DFT results

| compound | space group | case | theory | energy of nitrogen adsorption with the revised Perdew–Burke–Ernzerhof (RPBE) functional [eV] |
|---|---|---|---|---|
| Nb4BeC2 | Cmcm | (130) surface | RPBE | -2.68 |
| Ti3VC2Sb2(0001) slab | P3m1 | - | RPBE | -0.77 |